Calculated properties

PBEsol run on CrB-type CaSi(100) surface, 9.0 Å film finished: mean distance to the nearest neighbour = 2.715 Å, distance between the film's outermost nuclei = 6.858 Å, shortest distance between two atoms = 2.357 Å
PET-OMat-S+D3(BJ) (machine-learned potential) run on trigonal MoSeTe (P-3m1, No. 164), two-dimensional structure, 4 layers finished: cleavage energy = 0.54 J/m²